Compound, Symmetry, System, Functional, net μ_spin per cell [μ_B], Maximum site-projected spin moment [μ_B]
Ca2IrNiO6, C2/m, "Pd substituting for Ir, 1 in 4", r²SCAN+rVV10, 13, 1.618
Al4CO4, Cmc21, "Pt substituting for Al (site 1 of 3), 1 in 24", r2SCAN, 1, 0.367
BaMnZnSe₃, Cmcm, -, PBE0, 30, 4.675
Cd2SnO4, C2/m, "neutral Cd vacancy, 28-atom cell", PBEsol, 2, 0.487